Task: estimate the r2SCAN+rVV10 result for amorphous Si0.28Sr0.26Al0.23Zr0.23O0.746N0.586 (remark: a learned potential made the glass; this method failed its lab check; its conductivities tend to be low).
Answer: Allen-Feldman thermal conductivity (100 K) 0.371 W/(m K), Allen-Feldman thermal conductivity (150 K) 0.507 W/(m K), Allen-Feldman thermal conductivity (200 K) 0.604 W/(m K), Allen-Feldman thermal conductivity (250 K) 0.675 W/(m K), Allen-Feldman thermal conductivity (400 K) 0.797 W/(m K) and Allen-Feldman thermal conductivity (500 K) 0.838 W/(m K)

Task: estimate the r2SCAN+rVV10 result for amorphous Sb52Te48 (remark: a learned potential made the glass; this method failed its lab check; its conductivities tend to be low).
Answer: Allen-Feldman thermal conductivity at 300 K 0.169 W/(m K) and thermal diffusivity at 300 K 0.144 mm²/s

Task: estimate the r2SCAN with HSE06's shift result for amorphous Ge43Se20Te20S17 (remark: a learned potential made the glass).
Answer: refractive index at 1550 nm 3.450

Q: What does r2SCAN+rVV10 give for amorphous 50.4CaO–27.3Al2O3–9.2BaO–2.2Y2O3–4.8B2O3–6.2MgO (mol%) (remark: a learned potential made the glass)?
A: The harmonic heat capacity (500 K) is 0.803 J/(g K) and the harmonic heat capacity (600 K) is 0.836 J/(g K).